alpha-quartz SiO2 (P3221), interstitial O, charge -1, C1 symmetry
functional: HSE06 at r2SCAN's lattice
length of the shortest O–Si bond at the defect center: 1.705 Å